According to DFT-HSE06, Y on Si's site in 4H-SiC (P63mc) (on the quasi-cubic site of Si, net spin 1 μB at charge 0 and 0 μB at charge -1) (remark: such values missed their lab check) has a relaxation energy (charge 0, from the geometry of charge -1) of 0.41 eV, a Huang Rhys factor (charge 0, from the geometry of charge -1) of 10, an effective phonon energy (charge 0, along the 0/-1 configuration coordinate) of 34 meV, a relaxation energy (charge -1, from the geometry of charge 0) of 0.47 eV, a Huang Rhys factor (charge -1, from the geometry of charge 0) of 12 and an effective phonon energy (charge -1, along the 0/-1 configuration coordinate) of 35 meV.